Calculated properties

Q: What does HSE06 ΔSCF on r²SCAN+rVV10 geometries give for a C atom (bonded to H, C and N; 0.5 Å below the adsorbate-free surface's top heavy atom) of intact adsorbed imidazole on amorphous HfO2 with 6.7 OH groups/nm² (coverage 0.84 per nm²) (remark: not checked against measurements; one small patch, and a learned potential made the glass)?
A: The core-level C 1s binding-energy shift (relative to C bonded to H, C and N in gaseous imidazole, 1.37 and 1.37 Å from its heavy neighbours) is -0.72 eV.

Task: estimate the r²SCAN-D4//ωB97X-D3(BJ) result for the gas-phase dissociative electron attachment e⁻ + InMe2Cl → InMeCl⁻ + CH3 (remark: not checked against measurements).
Answer: thermochemical threshold at 0 K 0.39 eV

Q: What does HSE06 + Boltzmann transport with a constant mean free path give for the indium tantalum selenide InTaSe2 (space group No. 187) (r2SCAN structure) (remark: the same calculation in r2SCAN missed its lab check; the lattice has imaginary phonons at 295 K in one or more functionals)?
A: The single-band carrier concentration at 295 K from the absolute value of the mean R_H is 1.22 ×10²² cm⁻³ and the Hall mobility per nm of mean free path at 295 K is 2.27 cm² V⁻¹ s⁻¹.

Q: What does rev-vdW-DF2//r²SCAN+rVV10 give for HCl/a-Al2O3, clean amorphous surface (coverage 0.90 per nm², reacted: split into Cl (on Al) and H (on O), 1 Cl-H bond opened) (remark: not checked against measurements; one small patch, and a learned potential made the glass; other products may be lower)?
A: The adsorption energy of the reacted state relative to the gas-phase molecule (negative if exothermic) is -2.18 eV.

Task: estimate the r2SCAN result for F migration by the interstitial mechanism in Ta2N (space group P-31m) (at the highest saddle for diffusion within the (001) plane, F next to 4 Ta and 2 N) (remark: rough, from a coarse k-mesh).
Answer: relaxation volume ΔV_rel 8.1 Å³

Q: What does r²SCAN+rVV10//rev-vdW-DF2 give for the elementary step Si2H6* + Cl* → SiH3SiH2* + HCl* on C49-phase TiSi2(021) with Si termination (axis order a < c < b) (remark: not checked against measurements)?
A: The ΔE_r (each adsorbed species calculated separately) is 0.48 eV.

Q: What does r²SCAN on HSE06 geometries give for tungsten in an interstitial position in diamond cubic Si (charge +1, spin 1/2, about C3v symmetry, nucleus: Si with 4 Si at 2.34 to 2.35 Å, 4.84 Å from the atom with the most spin) (remark: sensitive to the k-mesh; rough, as it's sensitive to the k-mesh; the isotropic part lacks core polarization)?
A: The A_iso(²⁹Si) is -42.1 MHz and the ²⁹Si dipolar hyperfine coupling T (A∥ = a_iso + 2T) is -7.74 MHz.

Q: What does r²SCAN-D4//ωB97X-D3(BJ) give for the gas-phase dissociative electron attachment e⁻ + BCl2(NH2) → BCl2⁻ + NH2 (remark: not checked against measurements)?
A: The thermochemical threshold at 0 K is 4.36 eV.